Crystal & Space group & System & Method & Remark & Result \\
\hline
WMoTe4 & Pmn21 & sheet, 1 layer & DFT (r2SCAN) & - & N(E_F) 0.174 states/eV per atom \\
rock-salt NbC & - & (001)-oriented surface, 13.5 Å thick & DFT-PBE & - & N(E_F) 0.324 states/eV per atom \\
CoSi & - & (001) film, about 9 Å thick, with Ni for the outermost Co & DFT-PBE & doubtful & N(E_F) 0.373 states/eV per atom \\
MnCo2 & P-3m1 & - & DFT (LDA) & - & N(E_F) 1.528 states/eV per atom; mean Fermi velocity ⟨v_F⟩ 2.952 10⁵ m/s \\
TaNbSb2 & Imm2 & (100) surface, 7.3 Å film & DFT-PBE & - & N(E_F) 0.721 states/eV per atom \\
γ-TiCu & #129 & (001)-oriented surface, 17.5 Å thick & DFT-PBEsol & - & N(E_F) 1.018 states/eV per atom \\
NbSiC2 & #160 & (11-20)-oriented surface, 9.6 Å thick & DFT-PBEsol & - & N(E_F) 0.291 states/eV per atom \\
NiSi & #59 & - & DFT (r2SCAN) & - & N(E_F) 0.251 states/eV per atom; mean Fermi velocity ⟨v_F⟩ 6.035 10⁵ m/s \\
WVS4 & Pmmn & sheet, 1 layer & DFT (LDA) & - & N(E_F) 0.474 states/eV per atom \\
Rh & - & (111)-oriented surface, 4.4 Å thick & DFT-PBE & - & N(E_F) 1.887 states/eV per atom \\
Mn3Pt & #194 & (0001)-oriented surface, 4.0 Å thick & DFT-PBEsol & doubtful & N(E_F) 1.315 states/eV per atom \\
Ta2NbGe6 & #21 & - & PW91 & - & N(E_F) 0.435 states/eV per atom \\
NiZnGa2 & P-3m1 & (10-10) surface, 10.0 Å film & DFT-PBEsol & - & N(E_F) 0.421 states/eV per atom \\
FeNbSe4 & #8 & two-dimensional structure, N = 3 layers & DFT (LDA) & doubtful & N(E_F) 0.346 states/eV per atom \\
VCoCu & Imm2 & (010) surface, 7.0 Å film & DFT-PBE & - & N(E_F) 1.301 states/eV per atom \\
L12 FeNi3 & #221 & (111)-oriented surface, 4.0 Å thick & DFT (r2SCAN) & doubtful & N(E_F) 0.911 states/eV per atom \\
TaSnSe4 & P2/m & sheet, 4 layers & r²SCAN+rVV10 & - & N(E_F) 0.441 states/eV per atom \\
stage-2 LiC12 & - & two-dimensional structure, N = 2 layers & DFT (r2SCAN) & - & N(E_F) 0.127 states/eV per atom \\
B2 MgSc & - & (110)-oriented surface, 10.1 Å thick & DFT-PBEsol & - & N(E_F) 1.690 states/eV per atom \\
SnCuO2 & #8 & two-dimensional structure, N = 2 layers & r²SCAN+rVV10 & - & N(E_F) 0.262 states/eV per atom \\
HgPb2Sn & Cm & (010) surface, 3.4 Å film & DFT-PBE & doubtful & N(E_F) 0.393 states/eV per atom \\
Ag & - & (110)-oriented surface, 7.2 Å thick & rev-vdW-DF2 & - & N(E_F) 0.266 states/eV per atom \\
Ni2O3 & #167 & - & DFT (r2SCAN) & - & N(E_F) 0.311 states/eV per atom; electron spin polarization in an energy window around E_F 100 %; maximum site-projected spin moment 0.962 μ_B \\
TiGe & #194 & (0001)-oriented surface, 12.7 Å thick & DFT-PBE & - & N(E_F) 0.404 states/eV per atom \\
GeSe2 & - & (110) film, about 7 Å thick, with S for the outermost Se & DFT (r2SCAN) & - & N(E_F) 0.329 states/eV per atom \\
PtNiGeSi & #26 & - & DFT (r2SCAN) & - & N(E_F) 0.243 states/eV per atom \\
TaNbC2 & P-6m2 & (11-20) surface, 5.5 Å film & DFT-PBE & - & N(E_F) 0.258 states/eV per atom \\
TaMoCN & P3m1 & - & revPBE & - & N(E_F) 0.248 states/eV per atom \\